DFT results

When a neutral Ga-on-In antisite in Sc2InGa2N5 in R-3m (40-atom cell) is calculated with r²SCAN, the mean radial displacement of the defect's first coordination shell (positive outward) is -0.080 Å and the largest displacement of a host atom is 0.338 Å.
We ran PBEsol on neutral V_{Te} (site 3 of 3) in ordered GeS₀.₃₇₅Te₀.₆₂₅ in Cm, monoclinic (32 atoms/cell) and found that its mean radial displacement of the defect's first coordination shell (positive outward) is -0.225 Å and its largest displacement of a host atom is 0.606 Å.